Simulation summary

Crystal	Space group	System	Theory	Mean transverse strain [%]
trigonal AlIn2As3	#156	-1% strain applied along the [1-100] axis	DFT-PBEsol	0.280
hexagonal AgYGe	#189	-2% strain applied along the [11-20] axis	DFT (r2SCAN)	0.521
alpha-InCuSe2	-	+1.5% strain applied along the [110] axis	DFT-PBE	-0.469
C40 CrSi2	-	+1.2% strain applied along the [0001] axis	DFT (r2SCAN)	-0.254
rhombohedral Zn2AuCuGe2	#160	-1% strain applied along the [0001] axis	DFT-PBEsol	0.392
hexagonal Ga2Y	#191	+3% strain applied along the [0001] axis	DFT (r2SCAN)	-0.320
tetragonal ordered Sc0.5In0.5N	#123	+2% strain applied along the [001] axis	DFT-PBEsol	-0.512
tetragonal SnCuAg	#139	+2.4% strain applied along the [110] axis	DFT-PBE	-0.701